DFT results

| Compound | Space group | Case | Method | Remark | ΔEf [eV/atom] |
|---|---|---|---|---|---|
| Y5PdCu4 | P4/mmm | - | SOGGA | doubtful: it includes the strain energy of another functional's geometry | -0.31 |
| ZrTi₃Nb₃ | P2₁/m, No. 11 | - | MACE-MPA-0 (machine-learned potential) | - | 0.06 |
| Sb₂Te₅ | C2/m, No. 12 | atomically thin sheet, 1 layer | optB86b-vdW | doubtful: it includes the strain energy of another functional's geometry | 0.16 |
| Co3Ni2Ag3 | Cmmm | - | PET-OMat-S (machine-learned potential) | - | 0.37 |